Simulation summary

1. melt-quenched amorphous InGaZnO4 (quench rate 3 K/ps), O atom (bonded to 3 In and 1 Ga; 3.68 Å from the defect) at an O vacancy (charge +2; the missing O was bonded to 2 In, 1 Ga and 1 Zn; nearest metals In at 2.0 Å, Zn at 2.1 Å, Ga at 2.3 Å, In at 2.8 Å and In at 2.8 Å): HSE06 on r2SCAN geometries (remark: such values missed their lab check; a learned potential made the glass; includes a lasting rearrangement of the glass) nuclear quadrupole coupling constant C_Q of ¹⁷O -2.69 MHz